Computed values

When the ligand exchange reaction [MnCl(H2O)5]⁺ + Cl⁻ → [MnCl2(H2O)4] + H2O in water is calculated with ωB97M-V/C-PCM//B3LYP-D4 with no outer waters (remark: the same calculation in ωB97M-V/SMD missed its lab check), the log10 of the complex formation constant at 25 °C is 5.0.